Computed values

[r2SCAN molecular dynamics] initially bare cubic TaN(100), then modified (N replaced by 3 Cl: 2.6 per nm²), recoil ejection of Cl from the surface, T = 0 K, cell area A = 0.77 nm², E_recoil = 4.493 eV, outward and ⊥ surface, outermost Cl bound to 1 surface Ta, single trajectory: maximum attractive force on the departing Cl atom = 2.55 eV/Å, Cl rise at F_max = 0.50 angstrom, ejection angle from the surface normal as the Cl clears the surface = 5 deg, lateral KE of the ejected Cl as it comes clear = 0.01 eV, slab KE as Cl clears the surface = 0.20 eV, maximum displacement magnitude among slab atoms when the Cl recoil has just cleared the surface = 0.10 angstrom